First-principles data

Within r²SCAN, BeSiO3 (space group R-3) is found to have a ρ of 3.54 g cm⁻³, an energy relative to competing phases of 259 meV atom⁻¹ and a cohesive energy Ec of 6.15 eV atom⁻¹.